Calculated properties

formula & symmetry & system & theory & remark & result \\
\hline
trigonal Cd$_4$Hg$_2$SSe$_5$ & P3m1 & - & DFT (r2SCAN) & doubtful: the gap is so narrow that the bands may be inverted & hole mass (harmonic mean over directions) 0.133 m_e \\
rhombohedral Sb$_3$AsSe$_3$ & R3m & +2.4% axial strain in the [1$\bar{1}$00] direction & PBE+D3(BJ) & doubtful & mean electron mass 0.95 electron masses \\
Li2TaNbO6 & R3 & +1.5% biaxial strain in the (11-20) plane & DFT-PBE & - & mean electron mass 1.04 electron masses \\
rhombohedral Ni$_4$GeSi$_3$ & R3 & - & DFT-PBE & without LO-TO splitting & top optical phonon 365 cm⁻¹ \\
cubic Na$_3$Bi & Fm$\bar{3}$m & - & PET-OMat-S (machine-learned potential) & - & bulk modulus 19 GPa \\
orthorhombic W$_3$Mo$_3$PtAg & Pmmm & - & DFT-PBEsol & without LO-TO splitting & top optical phonon 234 cm⁻¹ \\
ZrPtS4 & P2/m & -0.75% biaxial strain in the (100) plane & DFT (r2SCAN) & - & calculated smallest direct gap 1.109 eV \\
monoclinic SiGe$_5$N$_8$ & Pm & (001) plane strained biaxially by +1.6%, remaining dimensions unchanged & DFT-PBE & - & energy relative to the unstrained cell 7.864 meV/atom; mean in-plane stress, positive in tension 6.706 GPa \\